Computed values

## ZnInGaO4 (IGZO) (R3m, no. 160), phosphorus substituting for indium (PIn), single-mode RTA at T = 300 K, ordered approximant, net defect charge +2 e, 1×10²⁶ defects/m³, e-ph scattering omitted
r2SCAN + T-matrix and Boltzmann transport results
remark: this method missed its lab check on dopants that give free carriers; the defect's scattering is probably a little low; the real, disordered material conducts heat much less well
phonon mean-free-path threshold below which 50% of heat conduction occurs: 220 nm